Ge2SbAsSe2 (space group P3m1) was studied in HSE06 with spin-orbit coupling, where its spin–orbit lowering of the HSE06 gap E_g equals 0.00 eV.
Cu8Co7AlO16 (space group R-3m) was studied in r2SCAN+U, where its compression modulus equals 199 GPa.